DFT results

r2SCAN meta-GGA predicts that BaSi2B2O8 (Pnma) (at 300 K) has an intragrain lattice thermal conductivity along a for a grain size of 100 nm of 2.5 W/m·K, a lattice contribution to the thermal conductivity along b within one grain of size 100 nm of 4.1 W/m·K and a c-axis lattice thermal conductivity of a single 100 nm grain of 3.0 W/m·K.
r2SCAN+U gives CoInTeO₆ (P312) (temp. 600 K) an intragrain lattice thermal conductivity along a for a grain size of 100 nm of 6.3 W/m·K, a lattice contribution to the thermal conductivity along b within one grain of size 100 nm of 6.3 W/m·K and a c-axis lattice thermal conductivity of a single 100 nm grain of 5.4 W/m·K.